DFT results

Q: What does DD-r2SCAN give for Ta incorporated on the Hf sublattice next to Y incorporated on the Hf sublattice in ferroelectric orthorhombic HfO2 (lowest formation energy configuration for each q) (remark: not checked against measurements)?
A: The lowest eigenvalue of the elastic dipole tensor in charge state 0 (positive for lattice expansion) is 2.7 eV, the second-largest principal component of the elastic dipole tensor for charge state 0 (positive if the defect expands the lattice) is 4.5 eV and the elastic dipole tensor, max. principal value (q = 0, > 0 for expansion) is 8.7 eV.

Q: What does rev-vdW-DF2 give for CHNH on Al/Ru-terminated RuAl(110)?
A: The nearest surface Ru distance from adsorbate C is 2.02 Å, the nearest surface Al distance from adsorbate N is 1.94 Å, the nearest surface Ru distance from adsorbate N is 2.20 Å, the carbon–hydrogen bond length in the adsorbate is 1.10 Å, the carbon–nitrogen bond length in the adsorbate is 1.39 Å and the nitrogen–hydrogen bond length in the adsorbate is 1.03 Å.

Q: What does r2SCAN+rVV10//rev-vdW-DF2 give for CH3CH(CH3)CH3* dissociating to CH3CH(CH2)CH3* + H* on Al/Cu-terminated θ-CuAl2(101) (remark: not checked against measurements)?
A: The reaction energy with each species adsorbed separately is -0.01 eV.

Q: What does r2SCAN-D4/SMD//B3LYP-D4 with 12 explicit outer waters give for the aqueous equilibrium [WO3(H3SiO4)]⁻ + H4SiO4 + H2O ⇌ [WO2(H3SiO4)2(OH)(H2O)]⁻ (ligand, in any protonation state: silicate) (remark: not checked against measurements, and ωB97M-V/SMD's mean absolute error on binding constants is 2.5 log units)?
A: The logarithm of the equilibrium constant (log_10 K) at 25 °C is -3.0.

Task: estimate the RPBE on r2SCAN geometries result for K substituted at the W position in non-crystalline W50Si20N30 (unweighted average over sites) (remark: not checked against measurements; a learned potential made the glass; the glass settled further at some sites).
Answer: substitutional formation energy referenced to bulk K and bulk W 3.50 eV

Task: estimate the ωB97M-V//ωB97X-D3(BJ) result for the gas-phase reaction SiH2Cl2 + HBr → SiH2BrCl + HCl.
Answer: ΔrH(298 K) 5.8 kJ mol⁻¹, ΔrG(100 °C, 1 bar) 3.8 kJ mol⁻¹, ΔrG(200 °C, 1 bar) 3.2 kJ mol⁻¹, ΔrG(300 °C, 1 bar) 2.6 kJ mol⁻¹ and ΔrG(400 °C, 1 bar) 2.1 kJ mol⁻¹

Task: estimate the HSE06 hybrid DFT result for Hg incorporated on the Ga sublattice in beta-Ga2O3 [No. 12] (charge 0, spin 1/2, on the Ga site with 6 O at a mean 2.00 Å, about C1 symmetry, nucleus: O with 3 Ga at 1.88 to 2.13 Å and 1 Hg at 2.15 Å, 2.15 Å from the atom with the most spin).
Answer: net p-electron spin within the atom's projector augmented-wave sphere 0.183 electrons

Task: estimate the HSE06 ΔSCF on r2SCAN+rVV10 geometries result for a C atom (bonded to 3 H and N; one of 8 alike) of intact adsorbed Zr(NMe2)4 on bare amorphous InGaZnO4 substrate (0.86 nm⁻² coverage) (remark: not checked against measurements; one small patch, and a learned potential made the glass; partly dissociated, with a bond stretched by over 18%).
Answer: C 1s BE shift relative to the average over 8 C atoms with 3 H and one N neighbor in free Zr(NMe2)4 molecules 0.44 eV

Task: estimate the HSE06 hybrid DFT result for Bi incorporated on the Se sublattice in zinc-blende ZnSe (remark: not checked against measurements).
Answer: ZPL position for hole capture by a center of charge -1 1.25 eV, lattice reorganization energy λ (h⁺ capture, initial q = -1) 0.34 eV, average phonon energy for hole capture in charge state -1 23 meV, HR factor S, lower limit (h⁺ capture, charge state -1) 15.0, classical barrier ΔEb for non-radiative hole capture in the -1 charge state 0.61 eV and emission peak energy for radiative hole capture in charge state -1 0.91 eV

Task: estimate the PBEsol on r2SCAN geometries result for an O vacancy (3.8 Å into the amorphous HfO2 from the electrode's outer plane; nearest its centre are Hf at 2.0 Å, Hf at 2.0 Å and Hf at 2.4 Å) in a stack of Ti3AlC(001)–amorphous HfO2–Ti3AlC(001) junction (remark: atoms' shifts narrowly missed their lab check; one small model of the interface; the stack's own moments are left out).
Answer: initial-state O 1s XPS shift produced by the defect at a single atomic site 3.6 Å from its center -0.05 eV

Task: estimate the r2SCAN meta-GGA result for P incorporated on the Si sublattice next to P incorporated on the Si sublattice in hafnon (HfSiO4) (lowest formation energy configuration for each q) (remark: the pair may not be bound; not checked against measurements).
Answer: relaxation volume for q = +2, EF at the VBM -3.0 Å³, trace of the relaxation volume tensor for q = +2, EF at the CBM 5.0 Å³, strain derivative of the defect formation energy, dE_f/dε, for biaxial tension in the (001) plane, q = +2, EF at the VBM -12 meV/%, strain derivative of the defect formation energy for uniaxial stress along [100] (tensile strain positive), charge state +2, EF at the VBM, minimum over defect orientations -7 meV/% and strain coefficient of the formation energy (tension positive) for uniaxial loading along [100] with free lateral relaxation, most positive over orientations, charge +2, Fermi level at EV -5 meV/%

Q: What does RPBE//rev-vdW-DF2 give for the reaction SiH2I2* → SiHI2* + H* on Si-terminated tetragonal WSi2(112) precovered with 4.0 N(CH3)2 per nm² (1.24 nm² cell) (remark: the barrier may be too low, as DFT didn't follow the whole path; the reactant is unbound in this method, so this means little)?
A: The activation barrier relative to the adsorbed reactant is 1.15 eV.

Q: What does HSE06 hybrid DFT give for P-doped wurtzite GaN (2.08% anion substitution) (σ = 0, Ga48PN47 supercell, monodomain) (remark: not checked against measurements)?
A: The elastic tensor component C11 is 359 GPa, the elastic tensor component C12 is 131 GPa, the elastic tensor component C13 is 95 GPa, the elastic tensor component C33 is 394 GPa and the elastic tensor component C44 is 98 GPa.

Task: estimate the TASK result for C-on-O substitutional defect near the amorphous HfO2/amorphous InGaZnO4 heterointerface (depth in a-InGaZnO4 = 3.1 Å, relative to interface 1) (remark: one site in one model; a metastable level in HSE06; the glass itself may hold the carrier; includes a wider rearrangement of the stack; the same calculation in HSE06 missed its lab check).
Answer: +1/0 CTL referenced to the VBM of amorphous InGaZnO4 1.96 eV and -1/-2 CTL referenced to the VBM of amorphous InGaZnO4 2.11 eV

Q: What does HSE06-D3(BJ)//r2SCAN+rVV10 give for the etch step (*Ge)(*GeH)2Ge(NH2) + HF(g) → (*Ge)(*GeH)GeF(NH2) + *GeH2 (HF breaking the Ge-Ge chain bond) on Ge(110), with one H on each top Ge atom (1.36 nm² cell) (remark: its k-points omit Γ, so the gap may be too wide)?
A: The calculated pre-reaction bandgap of the thin slab with surface states is 2.47 eV, the vacuum-referenced highest occupied eigenvalue of the slab prior to the step is -5.23 eV, the lowest unoccupied level of the slab relative to the vacuum level before reaction is -2.76 eV, the calculated Eg of the thin slab at the TS, surface states included is 2.12 eV and the calculated thin-slab band gap including surface states with the products adsorbed is 2.36 eV.

Task: estimate the r2SCAN meta-GGA result for Si vacancy migration in TiSi2 [No. 63] (self-diffusion, b > c > a) (remark: not checked against measurements; activation energies built on it missed their lab check).
Answer: in-plane migration barrier, (010) plane 0.95 eV and upper bound on the migration barrier for three-dimensional diffusion 1.78 eV